Computed values

Task: estimate the DFT-PBEsol result for TiO2 in P3221.
Answer: calculated smallest direct gap 3.313 eV
Experimentally, TiO2 (anatase, I41/amd) has a smallest direct gap of 3.5 eV.

Task: estimate the DFT-PBEsol result for Sr2ScVO6 in P4/mmm.
Answer: lattice constant a 3.962 Å, lattice constant c 7.820 Å, density 4.965 g/cm³ and mean distance to the nearest neighbour 2.075 Å